Computed values

When Fe3IrN (#221) is calculated with DFT-PBEsol (remark: doubtful: two programs disagree under PBEsol), the density of states within about 0.4 eV of the Fermi level is 1.090 states/eV per atom. When Rb4SeTe (P4/mmm) is calculated with DFT (r2SCAN), the calculated smallest direct gap is 2.206 eV.